DFT results

- TiCo2NiSi2 (Pmc21), -1.5% uniaxial strain along [100]: DFT-PBEsol longest Ti bond length in the first coordination shell 2.756 Å, ⟨ε_⊥⟩ 0.660 %
- C6Ta5Ti (C2/m, No. 12), -3% biaxial strain in the (001) plane: DFT-r2SCAN longest Ti bond length in the first coordination shell 2.177 Å, ε_⊥ (normal to the (001) plane) 2.061 %
- ZrTiO4 (zirconium titanate) (Cmmm, No. 65), +0.8% biaxial strain in the (100) plane: DFT-PBE longest Ti bond length in the first coordination shell 2.026 Å, ε_⊥ (normal to the (100) plane) -0.372 %
- N4Nb2TiZr (C2/m, No. 12), +2% uniaxial strain along [100]: DFT-PBE longest Ti bond length in the first coordination shell 2.228 Å, ⟨ε_⊥⟩ -0.603 %
- Ba3O9Ti2Zr (Pmm2, No. 25): DFT-PBE longest Ti bond length in the first coordination shell 2.059 Å
- Ge2NiTi (Pmn21, No. 31), -1.5% uniaxial strain along [100]: DFT-PBEsol longest Ti bond length in the first coordination shell 2.646 Å, ⟨ε_⊥⟩ 0.679 %
- TiO2 (Pnma), +1% biaxial strain in the (010) plane: DFT-PBE longest Ti bond length in the first coordination shell 2.016 Å, ε_⊥ (normal to the (010) plane) -0.782 %
- C54 titanium disilicide, -1.5% biaxial strain in the (010) plane: DFT-PBE longest Ti bond length in the first coordination shell 2.791 Å, ε_⊥ (normal to the (010) plane) 0.254 %
- SiTe6Ti2 (C2/m, No. 12), +2% biaxial strain in the (001) plane: PBE+D3(BJ) longest Ti bond length in the first coordination shell 2.797 Å, ε_⊥ (normal to the (001) plane) -1.768 %
- HfNb2TiO8 (Pm), +2.4% uniaxial strain along [100]: DFT-r2SCAN longest Ti bond length in the first coordination shell 2.042 Å, ⟨ε_⊥⟩ -0.968 %
- HfSi3Ti2 (Cmmm, No. 65), at 4 GPa: DFT-PBEsol longest Ti bond length in the first coordination shell 2.805 Å, ΔV/V -2.774 %
- TiTaAl6 (Cmmm), -1.5% biaxial strain in the (010) plane: DFT-r2SCAN longest Ti bond length in the first coordination shell 2.856 Å, ε_⊥ (normal to the (010) plane) 0.588 %
- AlGaTi2 (Pmm2, No. 25), +1.5% uniaxial strain along [100]: DFT (LDA) longest Ti bond length in the first coordination shell 2.805 Å, ⟨ε_⊥⟩ -0.415 %
- GeSi3Ti2V2 (Pmm2, No. 25), -1.5% uniaxial strain along [001]: DFT-PBEsol longest Ti bond length in the first coordination shell 2.909 Å, ⟨ε_⊥⟩ 0.587 %
- HfTiI8 (P2), -0.5% uniaxial strain along [100]: PBE+D3(BJ) longest Ti bond length in the first coordination shell 2.951 Å, ⟨ε_⊥⟩ 0.113 %
- SnTe4Ti (P2/m, No. 10), -2% uniaxial strain along [010]: PBE+D3(BJ) longest Ti bond length in the first coordination shell 2.761 Å, ⟨ε_⊥⟩ 0.528 %
- AlGa4TaTi4 (C2/m, No. 12), -2% uniaxial strain along [001]: DFT-PBE longest Ti bond length in the first coordination shell 2.874 Å, ⟨ε_⊥⟩ 0.636 %
- FeS8Ti4 (C2/m, No. 12), at 10 GPa: DFT-r2SCAN longest Ti bond length in the first coordination shell 2.417 Å, ΔV/V -9.430 %
- HfTi3O8 (C2/m), +2% biaxial strain in the (100) plane: DFT-PBEsol longest Ti bond length in the first coordination shell 2.010 Å, ε_⊥ (normal to the (100) plane) -2.506 %
- Hf2IrSi4Ti (Pm, No. 6), -0.75% uniaxial strain along [010]: DFT-r2SCAN longest Ti bond length in the first coordination shell 2.820 Å, ⟨ε_⊥⟩ 0.305 %
- TiSiO4 (titanium orthosilicate) (C2, No. 5), +1% biaxial strain in the (100) plane: DFT-PBE longest Ti bond length in the first coordination shell 1.823 Å
- HfO9Pb3TiZr (P3m1, No. 156): DFT-r2SCAN (remark: doubtful) longest Ti bond length in the first coordination shell 2.075 Å
- double perovskite La2MgO6Ti, -3% biaxial strain in the (001) plane: DFT-PBE longest Ti bond length in the first coordination shell 2.006 Å, ε_⊥ (normal to the (001) plane) 2.669 %
- O5TiW (Pm, No. 6), at 7.5 GPa: DFT-r2SCAN longest Ti bond length in the first coordination shell 2.085 Å, ΔV/V -4.377 %
- Hf3TiN4 (P21/m), -1.2% biaxial strain in the (100) plane: DFT-PBEsol longest Ti bond length in the first coordination shell 2.226 Å, ε_⊥ (normal to the (100) plane) 0.884 %
- HfO8Ti2Zr (P-1, No. 2), +1% biaxial strain in the (001) plane: DFT-PBE longest Ti bond length in the first coordination shell 2.062 Å, ε_⊥ (normal to the (001) plane) -0.724 %
- Si4TaTi (F222, No. 22), at 12 GPa: DFT-PBE longest Ti bond length in the first coordination shell 3.162 Å, ΔV/V -6.301 %
- KTiOTe (Pmm2), -2% biaxial strain in the (010) plane: DFT-PBE longest Ti bond length in the first coordination shell 1.916 Å, ε_⊥ (normal to the (010) plane) 1.722 %
- O9Pb3SnTi2 (Pm, No. 6), +0.75% biaxial strain in the (001) plane: DFT-r2SCAN longest Ti bond length in the first coordination shell 2.273 Å, ε_⊥ (normal to the (001) plane) -0.517 %
- Mo2Te8TiW (Pm, No. 6), +3% biaxial strain in the (010) plane: PBE+D3(BJ) longest Ti bond length in the first coordination shell 2.982 Å, ε_⊥ (normal to the (010) plane) -1.945 %
- TiNbMo2 (Imm2), +2.4% biaxial strain in the (001) plane: DFT-PBEsol longest Ti bond length in the first coordination shell 3.232 Å, ε_⊥ (normal to the (001) plane) -2.755 %
- NbO8Ti2V (Cm, No. 8), -2% biaxial strain in the (001) plane: DFT-PBEsol longest Ti bond length in the first coordination shell 2.180 Å, ε_⊥ (normal to the (001) plane) 1.757 %